Computed values

At the PBEsol level, a 2D slab of MoSSe shows an E$_{vac}$ − E$_{CBM}$ of 4.00 eV.